Simulation summary

With r2SCAN meta-GGA, we obtain for cubic ZnAgPd2 (Fm-3m) a density of states within about 0.4 eV of the Fermi level of 0.220 states/eV per atom.
Calculations on cubic RuMn4Ta (F-43m) with GGA-PBEsol yield a density of states within about 0.4 eV of the Fermi level of 1.206 states/eV per atom.
Calculations on a neutral titanium-on-tantalum antisite (Ti_Ta) (next to 5 Si, 6 Ta and 4 Ti) in orthorhombic Ta5Ti5Si6 (Amm2) (32-site supercell) with r2SCAN+SOC yield a density of states within about 0.4 eV of the Fermi level of 0.684 states/eV per atom.
With GGA-PBEsol, we obtain for the neutral hydrogen interstitial (H_i) in hexagonal Ag3Pd2Mg3 (P-62m) (24-site supercell) a density of states within about 0.4 eV of the Fermi level of 0.312 states/eV per atom.
Calculations on orthorhombic Zr4P3O (Cmmm) with GAM yield a density of states within about 0.4 eV of the Fermi level of 0.551 states/eV per atom.
Calculations on rhombohedral Hf6CN5 (R-3) with HSE06 hybrid DFT yield a density of states within about 0.4 eV of the Fermi level of 0.171 states/eV per atom.
With r2SCAN meta-GGA, we obtain for a neutral P vacancy (5-fold site) in Sc3Rh7P4 (C2/m) (28-atom cell) a density of states within about 0.4 eV of the Fermi level of 0.464 states/eV per atom.
Calculations on a neutral copper-site vacancy (V_Cu) (site 2 of 2) in hexagonal GaCu6Au (P-6m2) (24-site supercell) with r2SCAN meta-GGA yield a density of states within about 0.4 eV of the Fermi level of 0.273 states/eV per atom.